Simulation summary

PdZnIn in Cmcm
functional: r2SCAN+rVV10, from the Fermi surface
⟨ħω_p⟩: 6.33 eV